* Ge2STe (R3m): PBEsol mean atomic volume 22.4 A^3/atom
* SnNi3Au3In3 intermetallic (P3m1, no. 156): SevenNet-l3i5 (machine-learned potential) mean atomic volume 19.8 A^3/atom
* Al2W2O7 (C2/m), at 10 GPa: HSE03 mean atomic volume 10.2 A^3/atom
* calcium titanium oxide Ca2TiO4 (P4122, no. 91), +1.5% strain applied along the [001] axis: rigid-ion Morse (force field) mean atomic volume 13.9 A^3/atom
* Ta6W5Nb intermetallic (Immm, no. 71), biaxially strained by -0.5% in the (001) plane: HSE06 mean atomic volume 16.8 A^3/atom
* La2PtAu intermetallic (Pmc21, no. 26): PET-OMat-S (machine-learned potential) mean atomic volume 26.7 A^3/atom
* titanium copper silicide TiCuSi (P63/mmc, no. 194): HSE12s mean atomic volume 13.5 A^3/atom
* niobium vanadium molybdenum silicide NbV3Mo2Si2 (Pmm2, no. 25): HISS mean atomic volume 13.8 A^3/atom